DFT results

According to PW91, the (11-20) surface of Ga2NP (space group P3m1) (7.0 Å slab) has an ionization energy of 5.37 eV.